r2SCAN+rVV10 gives triclinic C$_{14}$H$_{14}$CdN$_{2}$O$_{5}$ in No. 2 an electron density-of-states effective mass of 7.3 m0, a conduction band effective density of states N$_{c}$ at 300 K of 4.9e+20 cm^-3, an energy offset of the second conduction band from the first of 0.01 eV, an effective mass of a hole (m*$_{h}$) of 9.6 m0, a hole density-of-states effective mass of 9.9 m0 and a valence-band effective DOS at 300 K of 7.9e+20 cm^-3.
r2SCAN+rVV10 predicts that tetragonal Bi₂Eu₂KRb in P4mm, No. 99 has an electron density-of-states effective mass of 0.46 m0, a conduction band effective density of states N$_{c}$ at 300 K of 7.9e+18 cm^-3, an energy separation to the next conduction band of the same spin of 0.14 eV, a spin splitting between the conduction band edges of 0.06 eV, a hole density-of-states effective mass of 40 m0 and a valence-band effective DOS at 300 K of 6.4e+21 cm^-3.